Simulation summary

Task: estimate the DFT (r2SCAN) result for intermetallic SrMg₅Al₂(110) in Immm.
Answer: surface energy 0.81 J/m2

Task: estimate the r2SCAN+D4 result for Ge₂Te₃(0001) in P3̄1m.
Answer: surface energy 0.14 J/m2

Task: estimate the DFT (r2SCAN) result for a (110) slab of ThNiGe₃ (thorium nickel germanide) in P2/m (no spin).
Answer: surface energy 1.14 J/m2

Task: estimate the DFT (r2SCAN) result for Sr₂SiS₄(010) in P2₁.
Answer: surface energy 0.42 J/m2

Q: What does DFT (r2SCAN) give for the (114) surface of BaGe5 in Imma (remark: perhaps lowered by a distortion)?
A: The surface energy is 0.49 J/m2.

Task: estimate the DFT (r2SCAN) result for the (01-1) surface of Ag3Mo3O9(AsO4) in P-1.
Answer: surface energy 0.33 J/m2

Task: estimate the DFT (r2SCAN) result for a (010) slab of ZrTi₂Sb (zirconium titanium antimonide) in Cmcm.
Answer: surface energy 1.49 J/m2

Task: estimate the DFT (r2SCAN) result for a (211) slab of K₂AlF₅ (potassium aluminum fluoride) in P4/mmm.
Answer: surface energy 0.37 J/m2

Q: What does DFT (r2SCAN) give for intermetallic Mn₃Ga₂Al(131) in Cmmm?
A: The surface energy is 1.30 J/m2.

Q: What does DFT (r2SCAN) give for intermetallic LaIrIn₂(112) in Cmcm?
A: The surface energy is 0.89 J/m2.

Task: estimate the DFT (r2SCAN) result for the (110) surface of V8Ni in I4/mmm (no spin).
Answer: surface energy 2.61 J/m2

Q: What does DFT (r2SCAN) give for ordered Hf₀.₂₅Zr₀.₇₅O₂(105) in I4̄2m?
A: The surface energy is 1.47 J/m2.

Task: estimate the DFT (r2SCAN) result for the (310) surface of Hf in Im-3m (remark: perhaps lowered by a distortion).
Answer: surface energy 1.73 J/m2

Q: What does r2SCAN+rVV10 give for ZnAlSbTe(102) in Pmm2 (remark: may be polar)?
A: The surface energy is 0.68 J/m2.

Task: estimate the DFT (r2SCAN) result for a (101̄1) slab of CaLaAgF₆ (calcium lanthanum silver fluoride) in P3.
Answer: surface energy 0.63 J/m2

Task: estimate the DFT (r2SCAN) result for a (0001) slab of Ce₆HoO₁₂ (cerium holmium oxide) in R3̄.
Answer: surface energy 0.82 J/m2

Q: What does DFT (r2SCAN) give for a (001) slab of FeSi₃ (iron silicide) in P2₁/m (no spin)?
A: The surface energy is 1.40 J/m2.

Task: estimate the r2SCAN+rVV10 result for CuZnAuSiTe₄(101) in I4̄.
Answer: surface energy 0.43 J/m2

Q: What does DFT (r2SCAN) give for orthorhombic PtGe(210)?
A: The surface energy is 1.07 J/m2.

Q: What does r2SCAN+rVV10 give for the (120) surface of Na5AsS4Br2 in Amm2 (remark: perhaps lowered by a distortion)?
A: The surface energy is 0.39 J/m2.

Task: estimate the DFT (r2SCAN) result for a (101) slab of FeCoSi (iron cobalt silicide) in Pnma.
Answer: surface energy 1.84 J/m2

Q: What does DFT (r2SCAN) give for Al₂(CN₂)₃(112̄0) in R3̄c?
A: The surface energy is 0.65 J/m2.

Q: What does DFT (r2SCAN) give for Th₄B₂C₄O(201̄) in C2/m?
A: The surface energy is 1.13 J/m2.

Task: estimate the DFT (r2SCAN) result for a (21̄1̄1) slab of Ti₆N (titanium nitride) in P3̄1m.
Answer: surface energy 2.12 J/m2